DFT results

Calculations on Cl incorporated on the O sublattice in monoclinic zirconia (charge +2, spin 1/2, on the O site with 3 Zr at a mean 2.09 Å, about C1 symmetry, nucleus: Zr with 6 O at 2.03 to 2.20 Å and 1 Cl at 2.48 Å, 4.2 Å from the atom with the most spin) with r2SCAN on HSE06 geometries (remark: this charge is never the stable one; the isotropic part lacks core polarization; in a test radical the isotropic part was over 25% off the all-electron value) yield a ⁹¹Zr anisotropic hyperfine coupling constant b (A∥ = a + 2b) of -0.18 MHz.